Computed values

compound; symmetry; system; theory; theoretical band gap [eV]
calcite-type AlBO3; -; -; HSE06@PBE; 8.0
GeO8Si2Zr; #5; ε_biax = -3% in the (100) plane; HSE06@PBE; 6.3
ZrSSe; -; sheet, on the lattice of SnSSe; RPBE; 1.0
MgO8Sc4Zn; #216; uniaxial strain ε = -2.4% along [001]; PBEsol; 3.5